{"formula": "C5H5ClIAs", "sg": "P21/m", "case": "at 1 GPa", "xc": "PBEsol+D3(BJ)", "remark": "doubtful", "hole conductivity effective mass (directional harmonic mean) [m_0]": 2.709}
{"formula": "C4H10", "sg": "P21/c", "xc": "MGGAC", "remark": "doubtful", "hole conductivity effective mass (directional harmonic mean) [m_0]": 3.310}
{"formula": "HgPbBaO2Cl2", "sg": "#8", "xc": "HLE17", "hole conductivity effective mass (directional harmonic mean) [m_0]": 2.731}
{"formula": "R-Nb2O5", "xc": "rVV10", "remark": "doubtful", "hole conductivity effective mass (directional harmonic mean) [m_0]": 1.951}
{"formula": "Ga2Al4P3Sb3", "sg": "P-4m2", "case": "-1.2% biaxial strain in the (001) plane", "xc": "r2SCAN", "hole conductivity effective mass (directional harmonic mean) [m_0]": 0.216, "total energy per atom referenced to zero strain [meV/atom]": 2.584, "mean in-plane stress σ∥ (positive = tensile) [GPa]": -1.399}
{"formula": "ordered PbHg3Se2Te1.5S0.5", "sg": "#42", "case": "same cell size and shape as Pb2Cd6Se4Te3S", "xc": "PBEsol", "remark": "doubtful", "hole conductivity effective mass (directional harmonic mean) [m_0]": 0.273}
{"formula": "anti-K2NiF4-type K4OBr2", "case": "under uniaxial strain of +3% in the [110] direction", "xc": "vdW-DF-cx", "remark": "doubtful", "hole conductivity effective mass (directional harmonic mean) [m_0]": 1.567}
{"formula": "Nb6Ti7Li2O30", "sg": "#143", "case": "uniaxial [1-100] strain of -4.5%, laterally clamped", "xc": "SCAN+rVV10", "remark": "doubtful", "hole conductivity effective mass (directional harmonic mean) [m_0]": 2.988}
{"formula": "ordered Zr0.75Hf0.25O2", "sg": "#25", "case": "applied [100]–[010] shear of +1.5%", "xc": "PBEsol", "remark": "doubtful", "hole conductivity effective mass (directional harmonic mean) [m_0]": 1.776}
{"formula": "AlIn2As3", "sg": "#44", "xc": "AM05", "hole conductivity effective mass (directional harmonic mean) [m_0]": 0.077}
{"formula": "AlInN2", "sg": "P3m1", "xc": "LDA", "hole conductivity effective mass (directional harmonic mean) [m_0]": 0.459, "modulus of rigidity (Hill average) [GPa]": 79.47, "modulus of elasticity (Hill average) [GPa]": 205.9, "C11 [GPa]": 271.7, "C12 [GPa]": 111.3}
{"formula": "Al4In3P4As3", "sg": "#160", "xc": "PBEsol", "hole conductivity effective mass (directional harmonic mean) [m_0]": 0.204}
{"formula": "Al3Ga2BAs6", "sg": "#8", "case": "+2.4% (010) biaxial strain, out-of-plane dimension fixed", "xc": "r2SCAN", "hole conductivity effective mass (directional harmonic mean) [m_0]": 0.174, "total energy per atom referenced to zero strain [meV/atom]": 14.89, "mean in-plane stress σ∥ (positive = tensile) [GPa]": 4.427}
{"formula": "monoclinic TaBiBa2O6", "case": "ε_biax = -1.5% in the (010) plane", "xc": "GLLB-SC", "hole conductivity effective mass (directional harmonic mean) [m_0]": 0.457}
{"formula": "Al2STe2", "sg": "Imm2", "xc": "mBEEF", "hole conductivity effective mass (directional harmonic mean) [m_0]": 0.763}
{"formula": "Al2IrCoBe8", "sg": "#115", "case": "under uniaxial strain of +1% in the [100] direction", "xc": "r2SCAN", "hole conductivity effective mass (directional harmonic mean) [m_0]": 0.291, "total energy per atom referenced to zero strain [meV/atom]": 1.068, "uniaxial stress (tension positive) [GPa]": 3.823}